When an O atom (bonded to 1 In and 2 Ga; 2.72 Å from the defect) at an O vacancy holding one H (charge +1; as H on metal; the missing O was bonded to 2 Ga and 1 Zn; nearest metals Ga at 1.7 Å, Zn at 1.8 Å, Ga at 2.8 Å, Zn at 3.4 Å and Ga at 3.7 Å) in amorphous InGaZnO4 of low density (5.24 g/cm³) is calculated with HSE06 on r2SCAN geometries (remark: such values missed their lab check; a learned potential made the glass; the structure isn't a minimum in HSE06; includes a lasting rearrangement of the glass), the quadrupole coupling C_Q of ¹⁷O is 6.37 MHz.